Simulation summary

## La$_2$MnPd$_3$As$_4$ (P$\bar{4}$m2)
r2SCAN results
modulus of the manganese nuclear quadrupole coupling e²Qq/h: 2.37 MHz
highest pure quadrupole resonance frequency of manganese: 0.712 MHz

## Cu2MgRh4S8 (R-3m)
r2SCAN results
modulus of the magnesium nuclear quadrupole coupling e²Qq/h: 8.77 MHz
highest pure quadrupole resonance frequency of magnesium: 2.63 MHz

## La$_5$Bi$_2$Sb$_2$ (Cmce)
r2SCAN+rVV10 results
modulus of the antimony nuclear quadrupole coupling e²Qq/h: 68.6 MHz
highest pure quadrupole resonance frequency of antimony: 18.7 MHz

## Sr$_2$BN$_2$Br (R$\bar{3}$m)
r2SCAN results
modulus of the boron nuclear quadrupole coupling e²Qq/h: 3.48 MHz
highest pure quadrupole resonance frequency of boron: 1.74 MHz
V$_{zz}$ at the N nucleus: -0.53 ×10²¹ V/m²
EFG asymmetry parameter η at the N site: 0.00
modulus of the nitrogen nuclear quadrupole coupling e²Qq/h: 0.262 MHz
highest pure quadrupole resonance frequency of nitrogen: 0.196 MHz

## Ac2ZnCoO6 (R-3)
r2SCAN+U results
modulus of the cobalt nuclear quadrupole coupling e²Qq/h: 144 MHz
highest pure quadrupole resonance frequency of cobalt: 30.9 MHz
V$_{zz}$ at the Ac nucleus: 4.09 ×10²¹ V/m²
EFG asymmetry parameter η at the Ac site: 0.01
V$_{zz}$ at the O nucleus: 10.3 ×10²¹ V/m²
EFG asymmetry parameter η at the O site: 0.14

## ThMgZn$_4$ (P6/mmm)
r2SCAN results
modulus of the magnesium nuclear quadrupole coupling e²Qq/h: 4.16 MHz
highest pure quadrupole resonance frequency of magnesium: 1.25 MHz
V$_{zz}$ at the Zn nucleus: 3.25 ×10²¹ V/m²
EFG asymmetry parameter η at the Zn site: 0.00
modulus of the zinc nuclear quadrupole coupling e²Qq/h: 9.58 MHz
highest pure quadrupole resonance frequency of zinc: 2.87 MHz

## Mg$_2$CoGe (P6$_3$/mmc)
r2SCAN results
modulus of the cobalt nuclear quadrupole coupling e²Qq/h: 3.92 MHz
highest pure quadrupole resonance frequency of cobalt: 0.839 MHz
V$_{zz}$ at the Ge nucleus: 16.9 ×10²¹ V/m²
EFG asymmetry parameter η at the Ge site: 0.00
modulus of the germanium nuclear quadrupole coupling e²Qq/h: 80.0 MHz
highest pure quadrupole resonance frequency of germanium: 13.3 MHz

## Mg$_7$Ga$_2$Al$_2$ (C2/m)
r2SCAN results
modulus of the aluminum nuclear quadrupole coupling e²Qq/h: 4.40 MHz
highest pure quadrupole resonance frequency of aluminum: 1.29 MHz

## Hf$_2$Co$_2$Sn (P4/mbm)
r2SCAN results
modulus of the cobalt nuclear quadrupole coupling e²Qq/h: 44.1 MHz
highest pure quadrupole resonance frequency of cobalt: 8.80 MHz
V$_{zz}$ at the Sn nucleus: 10.8 ×10²¹ V/m²
EFG asymmetry parameter η at the Sn site: 0.00

## KCaRhCl$_6$ (P$\bar{3}$1c)
r2SCAN+rVV10 results
modulus of the calcium nuclear quadrupole coupling e²Qq/h: 1.55 MHz
highest pure quadrupole resonance frequency of calcium: 0.333 MHz
V$_{zz}$ at the Rh nucleus: 0.32 ×10²¹ V/m²
EFG asymmetry parameter η at the Rh site: 0.00
V$_{zz}$ at the Cl nucleus: 18.2 ×10²¹ V/m²
EFG asymmetry parameter η at the Cl site: 0.28

## C$_8$H$_5$CrNO$_3$ (P2$_1$/c)
r2SCAN+rVV10 results
modulus of the chromium nuclear quadrupole coupling e²Qq/h: 11.5 MHz
highest pure quadrupole resonance frequency of chromium: 5.77 MHz

## CaGaBi$_2$ (P4/nmm)
r2SCAN+rVV10 results
modulus of the gallium nuclear quadrupole coupling e²Qq/h: 14.0 MHz
highest pure quadrupole resonance frequency of gallium: 7.01 MHz